First-principles data

Crystal & Theory & Remark & Barrier to pass through the sheet from its physisorption well [eV] \\
\hline
one N2 molecule on free-standing monolayer 1H-MoS2 with a vacancy of one Mo and all its six S neighbours & HSE06-D3(BJ) on r²SCAN+rVV10 geometries & r2SCAN+rVV10 missed its lab check on the few such cases measured; the empty opening is metastable; the gas bonds to the opening on its way, and may stay there; the molecule can also react with the sheet; partly strain, at r2SCAN+rVV10's lattice constant & 0.131 \\